Calculated properties

CdAs2 (cadmium diarsenide) (P2_1/c)
functional: HSE
theoretical energy gap: 0.64 eV
lab value: CdAs2 (I4122): band gap 1.0 eV (298 K)

MoNbGeSi3 (P4mm)
functional: r²SCAN
theoretical energy gap: 0.00 eV

ScTaO4 (I41md)
functional: DD-RSH-CAM with spin-orbit coupling
theoretical energy gap: 5.85 eV

MoPo2 (P63/mmc)
functional: r2SCAN+D4
theoretical energy gap: 0.78 eV

IrOs2Sc3Ge2B (Amm2)
functional: r²SCAN
theoretical energy gap: 0.00 eV

YNb3O6 (Cm)
functional: r²SCAN
theoretical energy gap: 0.53 eV

BiCuTeSe (R3m)
functional: GGA-PBEsol
theoretical energy gap: 0.00 eV

NbErSr2O6 (P2_1/c)
functional: HSE
remark: 4f levels left out
theoretical energy gap: 4.90 eV